Simulation summary

Crystal & Symmetry & Case & Method & Result \\
\hline
wurtzite indium(III) arsenide & - & under uniaxial strain of +3% in the [0001] direction, other dimensions fixed & rMS-RPBEl & ΔE vs. the undeformed cell 8.339 meV atom⁻¹; uniaxial tensile stress (negative in compression) 2.970 GPa \\
Al1 B4 Mn3 & Pmmm & (001) biaxial strain, ε = +2% & DFT (PBEsol) & ΔE vs. the undeformed cell 10.63 meV atom⁻¹; mean in-plane stress (negative in compression) 9.994 GPa \\